Simulation summary

r2SCAN+rVV10 predicts that the (001) surface of CsBa3(CN2)(N3)F4 (P21212) has a semilocal EA of 1.62 eV and a semilocal ionization energy of 4.91 eV.

r2SCAN+rVV10 predicts that the (0001) surface of Na2Sr3O4 (R-3m) has a semilocal EA of -1.12 eV and a semilocal ionization energy of 2.65 eV.

r2SCAN+rVV10 gives the (100) surface of Ga6SbIO14F2 (Imm2) a semilocal EA of 7.15 eV and a semilocal ionization energy of 8.14 eV.

r2SCAN+rVV10 gives the (10-1) surface of LaAl3O6 (C2/c) a semilocal EA of 2.44 eV and a semilocal ionization energy of 7.06 eV.

r2SCAN+rVV10 predicts that the (100) surface of InO(NO3) (P21/c) has a semilocal EA of 5.48 eV and a semilocal ionization energy of 8.45 eV.

r2SCAN+rVV10 gives the (001) surface of Cs4Na3CaSbTe3 (P21/m) a semilocal EA of 0.44 eV and a semilocal ionization energy of 2.26 eV.

r2SCAN predicts that the (100) surface of Gd2TiO5 (P21/c) (remark: about 0.8 eV more on a face of like energy) has a semilocal EA of 2.01 eV and a semilocal ionization energy of 6.48 eV.

r2SCAN+rVV10 predicts that the (120) surface of LiZn4AuSi4F30 (P-1) has a semilocal EA of 8.36 eV and a semilocal ionization energy of 10.48 eV.